Calculated properties

We ran LDA on a (110) surface slab of Al2 Bi1 Sb1 (~9 Å thick, outermost Bi replaced by As) and found that its theoretical band gap E_g is 0.65 eV. We ran HSE06 on the (001) surface of MgZnS2 [Pnma] (13.7 Å film) and found that its theoretical band gap E_g is 3.31 eV. We ran HSE06 on ordered Hg0.4Zn0.3Cd0.3S0.6Te0.4 [Cm] and found that its theoretical band gap E_g is 0.00 eV. We ran PBEsol on the (11-20) surface plane of La1 Se1 Sr1 Te1 [R3m] (6.6 Å slab) and found that its theoretical band gap E_g is 0.00 eV. We ran HSE06+D3(BJ) on a 2D form of Hf1 Pt4 S2 Se8 [Cm] (1-layer) and found that its theoretical band gap E_g is 1.41 eV. We ran SOGGA on the (010) surface plane of Co-Pd-Ni compound Co2Pd2Ni3 [Imm2] (8.8 Å slab) and found that its theoretical band gap E_g is 0.00 eV. When the (010) surface plane of copper mercury indium telluride (CuHgInTe3) [Cm] (8.9 Å slab) is calculated with HSE06, the theoretical band gap E_g is 1.48 eV. When francium scandium selenide (FrScSe2) [P63/mmc] is calculated with N12-SX, the theoretical band gap E_g is 2.26 eV. When the (110) surface of Hf2MoRu [P4/mmm] (4.6 Å film) is calculated with mBEEF, the theoretical band gap E_g is 0.00 eV. When the (100) surface of ZrMoO4 [Cmmm] (10.0 Å film) is calculated with PBEsol, the theoretical band gap E_g is 0.00 eV. When ordered Hf0.75Zr0.25S2 [R-3m] is calculated with N12-SX, the theoretical band gap E_g is 1.90 eV. We ran LDA on As1 O8 P1 Tl6 [P3] and found that its theoretical band gap E_g is 2.50 eV. We ran SCAN+rVV10 on the (010) surface plane of sodium chromium fluoride (Na2CrF4) [P21/c] (14.0 Å slab) and found that its theoretical band gap E_g is 1.62 eV. When the (100) surface plane of rubidium copper gold chloride (Rb2CuAuCl6) [I4/mmm] (3.5 Å slab) is calculated with r2SCAN+D3(BJ), the theoretical band gap E_g is 0.37 eV. We ran PBEsol0 on cesium gold phosphide (CsAu2P) [Cmcm] and found that its theoretical band gap E_g is 2.26 eV. When the (010) surface plane of alumina (Al2O3) [P21/c] (6.0 Å slab) is calculated with mBEEF, the theoretical band gap E_g is 4.62 eV. As measured, bulk Al2O3 (phase not stated) has a band gap of 8.8 eV. When Al3 B1 Ga1 N5 [Cm] is calculated with HSE06, the theoretical band gap E_g is 4.28 eV. We ran PBEsol on the (11-20) surface plane of S2 Te1 Zn3 [P3m1] (4.0 Å slab) and found that its theoretical band gap E_g is 2.72 eV. When the (100) surface of YCuSb2 [P4/nmm] (4.3 Å film) is calculated with HSE06 (remark: doubtful), the theoretical band gap E_g is 0.61 eV. We ran PBEsol on the (10-10) surface plane of magnesium platinum gallium germanide (Mg3PtGa3Ge2) [P-62m] (11.7 Å slab) and found that its theoretical band gap E_g is 0.00 eV. We ran optPBE-vdW on ordered Hg0.2Zn0.8S0.2Se0.8 [F222] and found that its theoretical band gap E_g is 0.49 eV. We ran HSEsol+SOC on the (100) surface plane of La-Ir compound La3Ir [Pnma] (7.3 Å slab) and found that its theoretical band gap E_g is 0.00 eV. We ran AM05 on N2 S2 Se1 Y4 [C2/m] and found that its theoretical band gap E_g is 1.38 eV. We ran HISS on the (11-20) surface plane of barium palladium gallium arsenide (Ba2Pd6GaAs) [R-3m] (9.9 Å slab) and found that its theoretical band gap E_g is 0.00 eV.